Calculated properties

crystal; space group; system; functional; remark; result
gas-phase dissociative electron attachment e⁻ + BMe2(NEt2) → BMe2⁻ + NEt2; -; -; ωB97M-V//ωB97X-D3(BJ); not checked against measurements; reaction threshold energy from thermochemistry at 0 K 5.25 eV
gas-phase dissociative attachment (e + Ni(CO)₂(NH₃) → NH₃ + Ni(CO)₂⁻); -; -; r2SCAN-D4//ωB97X-D3(BJ); "not checked against measurements; the double hybrid and the other functionals disagree"; reaction threshold energy from thermochemistry at 0 K 0.33 eV
the aqueous cleavage of the Si-N bond of Si(OH)3-NHSi(OH)3 (a cluster model of silicon nitride) by HF with H3O⁺; -; 3 further explicit waters, etchant at 1 mol/L, its parts already together, associative path; ωB97M-V/C-PCM//B3LYP-D4; "this method missed its lab check; the change with temperature is unreliable; ωB97M-V's Si-N barriers are far below those from measured etch rates"; log10(k_Eyring/s⁻¹) per bond at 80 °C with 1 mol/L pre-associated etchant 9.4
MgO; Fm-3m; N on O's site next to a vacancy of Mg, charge -2, spin 1/2, about C4v symmetry; DD-PBE0 on HSE06 geometries; -; "net unpaired spin on all magnesium atoms combined 0.06 electrons; net unpaired spin on all nitrogen atoms combined 0.86 electrons; net unpaired spin on all oxygen atoms combined 0.09 electrons"
the gas-phase reaction Si(OSiMe3)4 → Si(OSiMe3)3 + OSiMe3; -; -; a collision-limit estimate on ωB97M(2)//PBE0-D3(BJ); not checked against measurements; "log10 of the upper limit to the high-pressure-limit rate constant (s⁻¹) at 200 °C -47.2; log10 of the upper limit to the high-pressure-limit rate constant (s⁻¹) at 300 °C -35.4; log10 of the upper limit to the high-pressure-limit rate constant (s⁻¹) at 400 °C -27.1"
gaseous AlCl2⁻; -; singlet, anion of: aluminium dichloride; ωB97X-D3(BJ); -; "Al partial atomic charge (Hirshfeld) -0.14 e; per-atom Cl Hirshfeld charge -0.43 e"
gas-phase reaction ZrCp2Me2 + HF → ZrCpMe2F + CpH; -; -; ωB97M(2)//PBE0-D3(BJ); "not checked against measurements; the barrier from the reactants' complex may be much higher"; one-step barrier height in enthalpy at 298 K with respect to the free reactants 77.3 kJ mol⁻¹
reaction acac* → CH3C(O)CHC(CH2)O* + H* on Sc/Si-terminated ScSi(010) (axes c < a < b); -; acac: acetylacetonate; harmonic transition-state theory on r2SCAN+rVV10//rev-vdW-DF2; "the same calculation in rev-vdW-DF2 missed its lab check on barriers; the program warned about an electronic state"; "log10 kf(200 °C) in s⁻¹ 6.5; log10 kf(300 °C) in s⁻¹ 7.6; log10 kf(400 °C) in s⁻¹ 8.4; log10 of the reverse rate constant in s⁻¹ at 300 °C, per site at unit coverages 1.7"
zinc-blende InP; F-43m; Hf on In's site, charge +1, no free-carrier scattering; PBEsol (partly with r2SCAN force constants) + T-matrix and Boltzmann transport; "the same calculation in r2SCAN missed its lab check on dopants that give free carriers; the defect's scattering is probably a little low"; "concentration of defects at which the phonon thermal conductivity at room temperature falls by 10% 4.7e+18 cm^-3; concentration of defects at which the phonon thermal conductivity at room temperature falls by 50% 7.6e+19 cm^-3"
β-N₄Si₃; P6₃/m; complex formed by B at the Si position and Si on the N site (BSi–SiN), in its lowest form at each charge; HSE06 hybrid DFT; "the supercell may bias an open shell's anisotropy; not checked against measurements"; "sensitivity of the defect formation energy to biaxial tensile strain in the (001) plane, charge state +1, electron chemical potential at the VBM -443 meV/%; strain derivative of the defect formation energy for uniaxial stress along [100] (tensile strain positive), charge state +1, EF at the VBM, minimum over defect orientations -144 meV/%; max. dE_f/dε over orientations (uniaxial stress ∥ [100], tensile ε > 0, q = +1, EF = E_VBM) -102 meV/%"
one Ca atom on free-standing monolayer 1H-WSe2 with two Se vacancies, one in each face and as close as they can be; -; -; HSE06+rVV10 on r2SCAN+rVV10 geometries; not checked against measurements; out-of-plane migration barrier through the layer from the landing site 4.07 eV
the gas-phase dissociative electron attachment e⁻ + ZnCl2(OMe2) → ZnCl2⁻ + Me2O; -; -; r2SCAN-D4//ωB97X-D3(BJ); not checked against measurements; reaction threshold energy from thermochemistry at 0 K -0.48 eV